{"formula": "a shorted capacitor of polar (Pca21) Hf0.5Zr0.5O2 (111) between Pt(111) electrodes", "case": "6 cation planes thick, ordered alloy, fcc Pt strained to fit the film, abrupt single-domain model, polarization counted from cubic fluorite, with Nb in place of all the outermost cations and 1/2 O added for each outermost cation at its top interface, polarized toward the top interface", "xc": "RPBE on r2SCAN+rVV10 geometries", "remark": "not checked against measurements; an electrode reconstructed; rough, as the potential in the film isn't linear; the film became distorted at an interface", "out-of-plane electric field in the film (negative when opposite to the polarization) [MV/cm]": -3.2}
{"formula": "short-circuited Ru(0001)/ZrO2(111)/Ru(0001) capacitor with a polar Pca2_1 film", "case": "t = 10 cation layers, hcp Ru strained to film, monodomain, abrupt interfaces, P = 0 for cubic fluorite", "xc": "PBEsol on r2SCAN+rVV10 geometries", "remark": "not checked against measurements", "out-of-plane electric field in the film (negative when opposite to the polarization) [MV/cm]": 0.8}
{"formula": "short-circuited Mo(110)/Hf0.5Zr0.5O2(001)/Mo(110) capacitor with a polar Pca2_1 film", "case": "8 cation planes, ordered cation sublattice, film's in-plane lattice imposed on bcc Mo, abrupt monodomain model, top interface with Al on all outermost cation sites and a deficit of 1/2 O per such site, P (from cubic fluorite) pointing away from the bottom interface", "xc": "r2SCAN+rVV10", "remark": "not checked against measurements", "out-of-plane electric field in the film (negative when opposite to the polarization) [MV/cm]": -2.9}
{"formula": "polar tetragonal (P4mm) BaTiO3(001) slab between the (001) faces of two short-circuited platinum electrodes", "case": "17 cation planes, BaO-terminated, fcc Pt strained to the film, abrupt single-domain model, Pb in place of all the outermost cations at the top interface, polarized toward the top interface", "xc": "LDA on r2SCAN+rVV10 geometries", "remark": "not checked against measurements", "out-of-plane electric field in the film (negative when opposite to the polarization) [MV/cm]": -0.3}